Task: estimate the r2SCAN+rVV10 result for (Ca, Zr)-codoped w-AlN with Ca on 16.7% and Zr on 16.7% of cation sites ((0001) film, -1% epitaxial strain, one Al32Ca8Zr8N48 SQS supercell).
Answer: average AIM (Bader) charge of Al 2.49 e, average AIM (Bader) charge of Ca 1.43 e, average AIM (Bader) charge of Zr 2.26 e and average AIM (Bader) charge of N -2.27 e